First-principles data

revPBE run on Cu2CoSnS4 (CCoTS) (I-42m) finished: ΔH_f = -0.28 eV per atom
revPBE run on olivine-type Mg2GeSe4 finished: ΔH_f = -0.80 eV per atom